Q: What does r2SCAN+rVV10 give for the ligand transfer O* + PF5 → O-PF4* + F*, which hands F to a top Mo atom (originally bonded to 6 O) on clean (010)-oriented α-MoO3 slab (periodic surface cell, 1.29 nm² in area) (remark: the ligand ends on another atom; the slab may be too thin)?
A: The product-state F-Mo distance between the atoms intended to bond is 2.93 angstrom and the length of the P–O bond formed in the reaction, in the product geometry is 1.59 angstrom.